| compound | symmetry | functional | remark | result |
|---|---|---|---|---|
| Ti6Al2O | P-3m1 | vdW-DF-cx | without LO-TO splitting | highest-frequency Γ mode without LO–TO splitting 490 cm⁻¹ |
| Sn2ZnO2Cl2 | C2/m | PBEsol | - | E_form -1.3 eV/atom |